First-principles data

CoIn2F8 (space group P2_1/c, no. 14) | PBE+U | lattice constant a: 6.018 Å | unit-cell edge length b: 4.465 Å | unit-cell edge length c: 12.14 Å | conventional unit-cell parameter β: 109.4 deg
SnGeSeTe (space group R3m, no. 160), +1.5% (0001) biaxial strain | DFT-PBEsol | out-of-plane strain normal to (0001): -1.564 %
CuPt-ordered GaAlAs2 (space group R3m, no. 160) | AM05 | isotropic aggregate V_S: 3.081 km/s | Debye characteristic temperature from elastic data: 357.2 K
GeSi5N8 (space group I-4, no. 82) | PET-OMat-S (machine-learned potential) | atomic volume: 10 Å³/atom
PbHgSe2 (space group R3m, no. 160) | DFT (LDA) | hole eff. mass (directional harmonic avg.): 0.449 m₀
CdCoTa2O7 (space group Ima2) | PBE+U | magnetic moment per atom: 0.0 Bohr magnetons per atom
LaMnMg2 (space group P4/mmm, no. 123), using the LaMnAl2 cell parameters | DFT-PBEsol | avg. NN distance r_NN: 2.723 Å | mean bond length between the Mg site and its 5 nearest neighbours: 2.683 Å
MnPdCoPt5 (space group Pmm2, no. 25), using the MnPdCoNi5 cell parameters | DFT-PBEsol | avg. NN distance r_NN: 2.459 Å | mean bond length between the Pt site and its 12 nearest neighbours: 2.517 Å
Cd2SSe (space group P4/nmm, no. 129) | r²SCAN+rVV10 | frequency of the lowest Γ-point optical mode (negative values denote imaginary frequencies): 43.08 cm^-1
LiInO2 (space group I4_1/amd, no. 141) | PET-OMat-S (machine-learned potential) | atomic volume: 11 Å³/atom
CdBeSSe (space group P3m1, no. 156) | vdW-DF-cx | formation energy from the elements: -0.6 eV per atom
VTaSiN (space group R3m), at 1.5 GPa | DFT (LDA) | computed band gap: 0.0 eV
Pb3SnTi2O9 (space group Cmmm, no. 65) | DFT-PBEsol (remark: doubtful) | hole eff. mass (directional harmonic avg.): 0.489 m₀
In2GaAlN4 (space group P3m1, no. 156), +0.8% (0001) biaxial strain | MACE-MPA-0 (machine-learned potential) | atomic volume: 14 Å³/atom
SnSi7 (space group R3, no. 146) | PET-OMat-S (machine-learned potential) | atomic volume: 20 Å³/atom
zinc-blende ZnTe, +2% (001) biaxial strain | bond-order (force field) | frequency of the lowest Γ-point optical mode (negative values denote imaginary frequencies): 234.3 cm^-1